| Crystal | Symmetry | Case | Theory | Remark | r_min(Be–C), charge state q = +2 [Å] | off-centre displacement of the Be atom at charge +2 [Å] |
|---|---|---|---|---|---|---|
| 3C-SiC | F-43m | Be on C's site | r²SCAN | this charge state isn't settled | 1.83 | 1.89 |